Simulation summary

[TM] Hf2MoAg [P4/mmm]: average DOS within approximately ±0.2 eV of the Fermi level = 0.787 states/eV per atom, average Fermi velocity = 4.148 10⁵ m/s
[HSE06 hybrid DFT] Zr3NbPd2 [P4/mmm]: lowest zone-center optical phonon frequency (negative if imaginary) = 66.66 cm⁻¹